InGaZnO₄ (amorphous, low density, 4.75 g/cm³), Zn atom (bonded to 3 O and 1 H; to 4 O without the defect; 1.97 Å from the defect) at an O vacancy holding one H (charge +1; as H on metal; the missing O was bonded to 1 In and 3 Zn; nearest metals Zn at 1.9 Å, In at 1.9 Å, Zn at 2.0 Å, Zn at 3.1 Å and Zn at 3.2 Å) by LAK on r²SCAN geometries (remark: such values missed their lab check; a learned potential made the glass) => C_Q(⁶⁷Zn) -34.1 MHz